First-principles data

| crystal | symmetry | system | theory | remark | result |
|---|---|---|---|---|---|
| CsMgAgS2 | Cmme | +3% biaxial strain parallel to (010), zero out-of-plane strain | HISS+SOC | - | theoretical minimum direct band gap 3.800 eV; total energy per atom referenced to zero strain 8.002 meV atom⁻¹; mean biaxial stress (tension positive) 1.423 GPa |
| Ga2SeS | R3m | -1% uniaxial strain along [1-100] | LDA | - | theoretical minimum direct band gap 1.030 eV |
| SrThCl6 | R-3 | [11-20]–[0001] shear strain: +1.5% | HSE06 | doubtful: the k-points may have missed a band edge, or a crossing of bands | theoretical minimum direct band gap 6.693 eV |
| Pb4S3Se | I4/mmm | - | r²SCAN50+SOC | - | theoretical minimum direct band gap 1.741 eV |